Calculated properties

compound & symmetry & system & functional & remark & result \\
\hline
lone Pt atom on a substrate-free h-BN monolayer with a four-atom hole left by taking out one N and its three nearest neighbours & - & - & RPBE on r2SCAN+rVV10 geometries & the same calculation in r2SCAN+rVV10 missed its lab check & adsorption energy at the most stable site, relative to the isolated atom (positive = bound) 5.32 eV; relative energy of the deepest site (zero: adatom on pristine sheet) -4.29 eV \\
GB diffusion of Cd in the Σ5 (310)[001] symmetric tilt GB of fcc Cu & - & - & r2SCAN meta-GGA & this method missed its lab check & segregation energy from the energetically most favorable site in bulk copper (negative if exothermic) -1.02 eV \\
ligand detachment step Zn(N(CH$_{3}$)$_{2}$)(a) → Zn(a) + N(CH$_{3}$)$_{2}$(a) on the Mo(110) slab & - & - & harmonic transition-state theory on RPBE//rev-vdW-DF2 & the saddle has no imaginary mode on a rigid slab; the barrier may be too low, as DFT didn't follow the whole path & log10 of the rate constant of the forward reaction in s⁻¹ at 200 °C 13.0; log10 of the rate constant of the forward reaction in s⁻¹ at 300 °C 13.1; log10 of the rate constant of the forward reaction in s⁻¹ at 400 °C 13.1; log10 of the reverse rate constant in s⁻¹ at 300 °C, per site at unit coverages 9.1 \\
HfO$_{2}$ in the polar orthorhombic phase (space group Pca2_1, No. 29) with uncompensated V_O on 1.56% of O sites & - & Hf$_{32}$O$_{63}$ cell, film with (111) orientation at +2% equibiaxial strain & DFT-LDA & not checked against measurements & calculated bandgap (counting any defect levels) 1.57 eV \\
aqueous conversion of [SbCl3(H2O)] (seesaw, singlet) to [SbCl3(H2O)2] (square pyramidal, singlet) & - & H₂O(l) used to balance the equation & r2SCAN-D4/SMD//B3LYP-D4 with no outer waters & not checked against measurements & standard ΔG at 25 °C 6.5 kJ mol⁻¹ \\
bare InP(110) & - & Cl atom (in Cl3Hf; bonded to Hf; Cl-Hf 2.34 Å; one of 2 alike) of the adsorbed product of the step HfCl4 → HfCl3* + Cl*, coverage 0.68 per nm² & r2SCAN ΔSCF on r2SCAN+rVV10 geometries & not checked against measurements; the product may have lower forms & E$_{B}$(Cl 2p3/2) − E$_{B}$(Cl 2p3/2, Cl bonded to Hf in HfCl$_{4}$ gas) -1.27 eV; initial-state Cl 2p3/2 chemical shift referenced to Hf-bonded Cl in the free HfCl$_{4}$ molecule 0.53 eV; Cl 2p3/2 core-level shift minus its initial-state part, relative to Cl bonded to Hf in gas-phase HfCl$_{4}$ -1.80 eV \\
O-vacancy defect near the interface of an amorphous HfO$_{2}$ film on amorphous SiO$_{2}$ & - & 2.7 Å deep in the a-HfO$_{2}$ layer measured from interface 1, bonded to 3 Hf & TASK & one site in one model; not converged with the cell's size; the same calculation in HSE06 missed its lab check & ε(+1/0) − E$_{VBM}$, a-HfO$_{2}$ 3.73 eV \\
CoCl$_{2}$ (10$\bar{1}$4) surface & - & reaction Co* + Cl* + H(Me2amd)(g) → Co(Me2amd)* + HCl(g) (Me2amd = N,N'-dimethylacetamidinate) at a top Co atom (originally bonded to 5 Cl), surface unit cell of 1.49 nm² & HSE06-D3(BJ)//r2SCAN+rVV10 & not checked against measurements; another spin state is close in energy & reaction energy of ligand uptake 0.27 eV \\
the gas-phase reaction Ni(CO)2 → Ni(CO) + CO & - & - & PBE0-D3(BJ) & - & d$_{reactant}$(Ni-C), leaving ligand 1.748 Å; total Wiberg-Mayer bond order to the dissociating ligand 0.86; relaxed bond force constant k$_{relaxed}$ for the bond that dissociates 280 N/m; atoms-in-molecules (AIM) charge on the leaving ligand in the reactant -0.18 e; D$_{e}$ (frozen fragment geometries) 207 kJ mol⁻¹ \\
splitting of surface-bound IrO(Me-amd) into IrO and Me-amd adsorbates on the (111) face of iridium & - & Me-amd: N,N'-dimethylacetamidinate & optB88-vdW//rev-vdW-DF2 & this method puts whole depositions too far uphill & ΔE of reaction with adsorbates at infinite separation -0.44 eV \\
amorphous Si$_{46}$N$_{32}$C$_{26}$H$_{28}$ (SiCN:H, [H] = 21 at.%) & - & reaction Si-N + HF → Si-F + H-N of one molecule with one Si-N bond, attack at Si bearing 1 H and 3 N, on one 1.79 Å bond picked for its low-lying product, the leaving N shared by 3 Si at 89° and 120° to the bond & r2SCAN+rVV10 & barely checked against measurements; the glass is a bond-switching model; this glass's gap and easiest reactions may be those of defects; probably about 0.2 eV too low, to judge by coupled cluster on molecules; the highest of 2 saddles & ΔE‡ (relative to the separated gas molecule and glass) 0.14 eV; reaction barrier measured from the molecule's most stable state beside the bond 0.80 eV \\
2×1-reconstructed (100) face of germanium with each row consisting of identically oriented OH–Ge–Ge–H dimers & - & band of the Ge-O stretch of OH bonded to Ge (3 modes per cell) at the reacting site before the step O-H* + SiMe3(NMe2) → O-SiMe3* + HNMe2, 1.3 nm² supercell & DFT (PBEsol) & - & harmonic vibrational frequency (intensity-weighted average) 633 cm-1 \\
non-crystalline In-Ga oxide of metal composition In:Ga = 3:1 & - & Ga atom (bonded to 5 O at 1.88 to 1.98 Å), melt-quench model no. 3, without defects & r2SCAN meta-GGA & such values missed their lab check; a learned potential made the glass & ⁷¹Ga quadrupole coupling constant (C_Q) 7.4 MHz; asymmetry η$_{Q}$ of the quadrupole coupling tensor 0.25 \\
D022 HfGa3 & I4/mmm & r2SCAN structure & PBEsol + Boltzmann transport with a constant mean free path & the same calculation in r2SCAN missed its lab check; the mean Hall coefficient's sign depends on the scattering that is assumed & ordinary Hall coefficient R$_{0}$ at 295 K in a weak field parallel to a (negative for electron-like carriers) 2.23 ×10⁻¹⁰ m³/C; ordinary weak-field Hall coefficient at 295 K with the field along the c axis (negative for electron-like carriers) 2.16 ×10⁻¹⁰ m³/C; direction-averaged ordinary low-field Hall coefficient R$_{H}$ at 295 K (negative for electrons) 2.20 ×10⁻¹⁰ m³/C \\
gaseous InF3 & - & name: indium trifluoride & PBE0-D3(BJ)//ωB97X-D3(BJ) & not checked against measurements & ionization energy without geometry relaxation 13.53 eV; adiabatic ionisation energy 12.76 eV; E(neutral) − E(anion) with both at the neutral equilibrium geometry 1.50 eV; EA_ad 2.50 eV; negative-ion vertical detachment energy 3.57 eV \\
fluorinated α-Al2O3(0001), with 15.3 bridging F per nm² & - & recoil ejection of F from the surface, kick along the outward normal to the F atom, which has 2 F-Al bonds to the surface and is outermost, 1.37 nm² cell at 0 K, one trajectory after a recoil of 9.357 eV & r2SCAN molecular dynamics & - & local magnetic moment in the atomic spheres of the F at 5.65 fs 0.00 μ_B; local magnetic moment in the atomic spheres of the F at 11.98 fs 0.00 μ_B; local magnetic moment in the atomic spheres of the F at 18.1 fs 0.00 μ_B; local magnetic moment in the atomic spheres of the F at 26.81 fs 0.00 μ_B; local magnetic moment in the atomic spheres of the F at 37.33 fs 0.28 μ_B; local magnetic moment in the atomic spheres of the F at 49.78 fs 0.41 μ_B \\
a free-standing (100) film of 6 cation layers cut from polar orthorhombic (Pca21) Hf0.5Zr0.5O2 & - & polar axis c, Hf and Zr in alternate planes, 1×2 cell, bare, doped with 2 Gd for Hf and 1 O vacancy per 51 Å² cell, dopants in the middle layers & LDA on r2SCAN+rVV10 geometries & not checked against measurements; the doped film is only metastable & dopant formation energy with bixbyite Gd$_{2}$O$_{3}$ as source and monoclinic HfO$_{2}$ as sink 0.454 eV per Gd \\
polar orthorhombic ZrO$_{2}$ with Si substituting for 6.25% of the cations & - & (001) film biaxially strained by -2%, one Zr$_{30}$Si$_{2}$O$_{64}$ SQS, P reversal in 32 f.u., lowest path found, path unconstrained & HSE06 on r2SCAN+rVV10 geometries & - & calculated bandgap (at the transition state) 5.38 eV \\
isolated neutral Li–Xe diatomic system & - & lowest electronic state found, unrestricted calculation & scalar-relativistic r2SCAN & - & 2M_S at R = 2.4 Å 1; 2M_S at R = 2.6 Å 1; 2M_S at R = 2.8 Å 1; 2M_S at R = 3 Å 1; 2M_S at R = 3.25 Å 1; 2M_S at R = 3.5 Å 1 \\
SiHF$_{3}$(ads) → SiHF$_{2}$(ads) + F(ads) on NiSi(111) with mixed Ni/Si termination & - & - & optB88-vdW//rev-vdW-DF2 & not checked against measurements & ΔE of reaction with adsorbates at infinite separation -0.88 eV \\
non-crystalline In-Ga oxide of metal composition In:Ga = 1:1 & - & O atom (neighbours In at 2.12 Å (which has 5 O), In at 2.17 Å (6 O), In at 2.20 Å (6 O), In at 2.30 Å (6 O)), sample 3, generated by quenching, no defect introduced, smeared by 1 eV, energy axis anchored to the peak position measured for ZnO & r2SCAN with half a core hole & such values missed their lab check; a learned potential made the glass & oxygen K-edge photoabsorption onset (defined by σ reaching 0.25 Mb) 531.77 eV; O K-edge absorption centroid position in the 528–548 eV window 538.33 eV; O K-edge XANES peak energy (peak 1 of 4) 533.2 eV; absorption peak position E$_{peak}$ at the O K edge (peak 2 of 4) 536.6 eV; O K-edge XANES peak position (peak 3 of 4) 538.7 eV; energy position of peak 4 of 4 in the O K-edge X-ray absorption near-edge structure 545.9 eV \\
Rh(cyclo[C(CH$_{2}$)CHCHCHCH])(chd)* → Rh(chd)* + cyclo[C(CH$_{2}$)CHCHCHCH]* on Rh(111) & - & chd: 1,3-cyclohexadiene & rev-vdW-DF2 & this method puts whole depositions too far uphill & ΔE of reaction with adsorbates at infinite separation -0.29 eV \\
NH3 adsorbed on α-quartz SiO2(0001) with 9.7 F per nm² & - & coverage 0.70 per nm², intact & ωB97M-V//r2SCAN+rVV10 & not checked against measurements & binding energy to the surface (negative if bound) -0.63 eV \\
2H-aluminum nitride & - & nearest-neighbor $\mathrm{C_{N}}$–$\mathrm{H_{i}}$ pair, charge 0, atom: N with 4 Al at 1.87 to 1.89 Å, 3.2 Å from the defect & HSE06 ΔSCF on r2SCAN geometries & such values missed their lab check & ΔE$_{B}$(N 1s) relative to the perfect crystal -0.04 eV \\